crystal	symmetry	case	method	bulk elastic modulus [GPa]
LiAl(CO3)2·10H2O	P-1	-	r2SCAN+rVV10	30
Au3Ag13Te6S2	R32	spin-unpolarized	r2SCAN+rVV10	58